| Formula | Space group | Method | V/N [Å³/atom] |
|---|---|---|---|
| Hf3Co8Au intermetallic | R3m | MACE-MPA-0 (machine-learned potential) | 13 |